Computed values

monoclinic HfO2 [P21/c], interstitial Ir, net spin 0 μB at charge +3 and 1 μB at charge +2
functional: HISS
remark: a lower electronic state was found; an unsure charge correction; the host also self-traps holes; such values missed their lab check
vertical optical emission energy, defect to valence band, charge +2 before capture: 0.36 eV
E_abs for hole photoemission to the valence band from q = +3 (vertical): 5.23 eV